crystal  symmetry  theory  result  experiment
SnSrNa₂S₄  No. 42  r²SCAN+rVV10  calculated smallest direct band-gap energy Eg,dir 2.94 eV  SnSrNa2S4 (trigonal, R3c): band gap = 3.12 eV
PtBaC₃  No. 164  r²SCAN  magnetization M 0.0 Bohr magnetons per atom  -
RhMg₂  No. 139  PET-MAD, in a cluster expansion on structures that the potential relaxed and DFT didn't  order–disorder temperature TOD from a cluster expansion (CE) of ML-potential energies 2508 K; T for full site disorder (MLIP-based CE) 2740 K; fraction of antisite defects at 1000 K (ML potential cluster expansion) 0.0 %; chemical ordering energy from a cluster expansion fitted to a machine-learning potential 224 meV/atom  -
Pt₂ThGe₂  No. 129  r²SCAN  magnetization M 0.0 Bohr magnetons per atom  -
PtBiI  No. 63  r²SCAN+rVV10  enthalpy of formation -0.1 eV/atom  -
ScTeI  No. 11  HSE  calculated bandgap 1.9 eV  -
InScCl₆  No. 146  HSE  calculated smallest direct band-gap energy Eg,dir 4.92 eV  -
TlScLi₂  No. 225  r²SCAN  enthalpy of formation -0.3 eV/atom  -